A surface C atom (bonded to 3 H, and to C of the adsorbate; 0.1 Å below the adsorbate-free surface's top heavy atom) beside reacted MeCHO (turned into C3H7O (with CH3 from the slab, on Si)) on α-cristobalite SiO2(101) surface with 2.4 OSi(CH3)3 and 2.4 OH groups per nm² (adsorbed at a surface density of 0.61 × 10¹⁴ per cm²) was studied in r²SCAN+rVV10 (remark: one of several forms of this termination; other products may be lower), where its bond length C-H equals 1.09 Å and its bond length C-C (to the adsorbate) equals 1.51 Å.